Computed values

We ran r2SCAN+rVV10 on neutral Va_Sn in SnMoSe₄ (space group Cm) (36-atom cell, from the pure elements) and found that its energy of formation is 1.48 eV.
We ran r2SCAN on neutral Va_C (site 2 of 2) in Ta₃Nb₂VC₆ (space group C2/m) (36-atom cell, from the pure elements) and found that its energy of formation is 0.47 eV.
We ran r2SCAN on neutral Pd_Ga (site 1 of 3) in Ba₂Pt₃PdGa₄ (space group C222) (30-atom cell, from the pure elements) and found that its energy of formation is 0.59 eV.
We ran PBEsol on neutral Va_I (next to 4 Na and 2 Rb) in ordered Rb₀.₂Na₀.₈I (space group C2/m) (30-atom cell, from the pure elements) and found that its energy of formation is 3.60 eV.
When neutral La_Sc (next to 12 Al and 4 Sc) in LaSc₃Al₈ (space group Cm) (36-atom cell, from the pure elements) is calculated with PET-MAD-S 1.6 (machine-learned potential), the energy of formation is 0.34 eV.
When neutral Rh_S in Rh₃InPbS₂ (space group R3̄m) (28-atom cell, from the pure elements) is calculated with AM05 (remark: doubtful: it includes the strain energy of another functional's geometry), the energy of formation is 2.93 eV.
When a neutral Sn-on-Pd antisite (next to 3 Sn and 6 Y) in YPdSn (space group P31m) (27-atom cell, from the pure elements) is calculated with GAM (remark: doubtful: it relaxed to a cell whose proportions differ from the given one's by over 8%), the energy of formation is 1.55 eV.
When a neutral B interstitial in CrB2 (space group P63/mmc) (48-atom cell, Cr-rich) is calculated with MS1 (remark: doubtful: it includes the strain energy of another functional's geometry), the energy of formation is 2.29 eV.
When a neutral K interstitial in KNaTiF6 (space group P312) (27-atom cell, from the pure elements) is calculated with PBEsol, the energy of formation is -0.94 eV.
We ran PBEsol on neutral Va_Ga (4-fold site) in Ca₂Pd₄Ga₃Sb (space group P4̄m2) (30-atom cell, from the pure elements) and found that its energy of formation is 0.97 eV.
We ran HSE06 on neutral Va_In (site 2 of 3) in Sr₂AuIn₃ (space group Cm) (24-atom cell, from the pure elements) (remark: doubtful: it includes the strain energy of another functional's geometry) and found that its energy of formation is 1.45 eV.
We ran PBEsol on neutral Va_Sr in SrCa₂Al (space group P4/mmm) (32-atom cell, from the pure elements) and found that its energy of formation is 0.69 eV.
We ran PBEsol on neutral Oᵢ in Zr₈NO₃ (space group C2/m) (36-atom cell, from the pure elements) and found that its energy of formation is -4.99 eV.
When neutral Va_Te in Zr₇Te (space group Fm3̄m) (32-atom cell, Zr-rich) is calculated with HSE06 (remark: doubtful: it includes the strain energy of another functional's geometry), the energy of formation is 3.71 eV.
When neutral Mg_Al in Mg₃Ag₄Al (space group R3̄m) (32-atom cell, from the pure elements) is calculated with optPBE-vdW (remark: doubtful: it includes the strain energy of another functional's geometry), the energy of formation is -0.22 eV.
We ran BEEF-vdW on neutral Mg_Pt (site 1 of 3) in Mg₄Pt₅Al (space group P4/mmm) (40-atom cell, from the pure elements) (remark: doubtful: it includes the strain energy of another functional's geometry) and found that its energy of formation is 1.80 eV.
We ran r2SCAN on neutral Va_Nb (site 2 of 5) in TiNb₁₂Al₃ (space group Pmmm) (32-atom cell, from the pure elements) and found that its energy of formation is 2.29 eV.
When neutral Va_Sb (next to 1 Al and 3 Ga) in Ga₄Al₂P₃Sb₃ (space group Pm) (24-atom cell, from the pure elements) is calculated with LDA (remark: doubtful: it includes the strain energy of another functional's geometry), the energy of formation is 2.78 eV.
When neutral Nb_Pd (site 5 of 5) in NbPd₁₄Al (space group P4/mmm) (32-atom cell, from the pure elements) is calculated with MACE-MPA-0 (machine-learned potential), the energy of formation is -1.31 eV.
We ran LDA on a neutral Co vacancy in La7YCo3 (space group P3) (33-atom cell, from the pure elements) (remark: doubtful: it includes the strain energy of another functional's geometry) and found that its energy of formation is 0.10 eV.
When neutral Va_Se (site 5 of 5) in Mg₂Cd₄SSe₅ (space group Pm) (48-atom cell, from the pure elements) is calculated with PBEsol, the energy of formation is 3.30 eV.
We ran r2SCAN on neutral Va_S in Lu₂O₂S (space group P3̄m1) (30-atom cell, from the pure elements) and found that its energy of formation is 5.09 eV.
We ran HSE06 on neutral Va_Sc in BaScAsO₅ (space group C2/c) (32-atom cell, from the pure elements) and found that its energy of formation is 13.34 eV.
We ran HSE06 on a neutral N vacancy (site 4 of 6) in Cr3HfTi2N6 (space group P3m1) (48-atom cell, from the pure elements) (remark: doubtful: it includes the strain energy of another functional's geometry) and found that its energy of formation is 2.64 eV.
When neutral Va_Sn in Nb₄SnC₂S (space group P6̄m2) (32-atom cell, from the pure elements) is calculated with PBEsol (remark: doubtful), the energy of formation is 1.87 eV.
When neutral Va_In (site 1 of 2) in ordered In₀.₇₅Ga₀.₂₅P (space group P4̄m2) (32-atom cell, from the pure elements) is calculated with r2SCAN+D3(BJ)-ATM, the energy of formation is 4.77 eV.
We ran r2SCAN on neutral Va_Ca in Ca₂MnPd₉ (space group P4/mmm) (24-atom cell, from the pure elements) and found that its energy of formation is 3.82 eV.
When neutral Sn_Zr in HfZrSnN (space group P6̄m2) (32-atom cell, from the pure elements) is calculated with PBEsol (remark: doubtful), the energy of formation is 4.10 eV.
We ran HSE06 on neutral Va_Ge in YbRu₂Ge₂ (space group I4/mmm) (25-atom cell, from the pure elements) (remark: doubtful: it includes the strain energy of another functional's geometry) and found that its energy of formation is 4.38 eV.
We ran r2SCAN+SOC on neutral Fᵢ in RbLiHgF₆ (space group P312) (27-atom cell, from the pure elements) and found that its energy of formation is -0.25 eV.
We ran LDA on a neutral H interstitial in 1T-CrTe2 (space group P-3m1) (27-atom cell, Cr-rich) (remark: doubtful: it includes the strain energy of another functional's geometry) and found that its energy of formation is 0.35 eV.
We ran PBEsol on a neutral Au vacancy (site 1 of 2) in Sr2Au6AgZn (space group C2/m) (30-atom cell, from the pure elements) and found that its energy of formation is 0.60 eV.